DFT results

r²SCAN+rVV10 gives SiMe3(NMe2) adsorbed on AlN(0001), with NH2 on three in four of the top Al atoms and NH3 on the rest (intact molecule, surface coverage 1.00 nm^-2) (remark: the slab has an unscreened polarization field) a shortest adsorbate-surface H···H contact (non-bonded) of 2.12 angstrom, a maximum adsorption-induced Si–N bond length change of 0.022 angstrom, a maximum adsorption-induced C–N bond length change of 0.012 angstrom and a maximum adsorption-induced Si–C bond length change of -0.011 angstrom.
r²SCAN+rVV10 gives SiHCl3 adsorbed on β-Si3N4(0001) with 6.0 OH and 6.0 NH per nm² (coverage 0.67 per nm², intact) (remark: the surface is metastable, as it has a lower form) a shortest adsorbate-surface H···H contact (non-bonded) of 2.15 angstrom, a maximum adsorption-induced Si–Cl bond length change of -0.002 angstrom and a maximum adsorption-induced Si–H bond length change of 0.001 angstrom.
r²SCAN+rVV10 gives adsorbed C$_{2}$H$_{6}$ on TMS-capped α-cristobalite SiO$_{2}$(101), 2.4 O-TMS/nm² and 2.4 OH/nm² (intact molecule, surface coverage 0.61 nm^-2) (remark: one of several forms of this termination) a shortest adsorbate-surface H···H contact (non-bonded) of 2.27 angstrom, a maximum adsorption-induced C–H bond length change of 0.002 angstrom and a largest adsorption-induced change in C-C bond length of 0.000 angstrom.
r²SCAN+rVV10 predicts that Ta(NMe2)5 adsorbed on 4H-SiC(0001), with one OH on each top Si atom (intact molecule, surface coverage 1.02 nm^-2) (remark: an idealized termination) has a shortest adsorbate-surface H···H contact (non-bonded) of 2.11 angstrom and a maximum adsorption-induced Ta–N bond length change of 0.018 angstrom.
r²SCAN+rVV10 predicts that HF adsorbed on Si(110), with one H on each top Si atom (coverage 0.80 per nm², intact) has a shortest adsorbate-surface H···H contact (non-bonded) of 1.69 angstrom and a maximum adsorption-induced F–H bond length change of 0.010 angstrom.
r²SCAN+rVV10 gives isobutane adsorbed on hydroxylated α-Al2O3(0001), with 15.3 bridging OH per nm² (intact molecule, surface coverage 0.73 nm^-2) a shortest adsorbate-surface H···H contact (non-bonded) of 2.10 angstrom.
r²SCAN+rVV10 gives HBr on the diamond (100) (2×1) reconstructed surface with each dimer atom capped by one H (intact molecule, surface coverage 0.99 nm^-2) a shortest adsorbate-surface H···H contact (non-bonded) of 2.18 angstrom and a maximum adsorption-induced Br–H bond length change of 0.005 angstrom.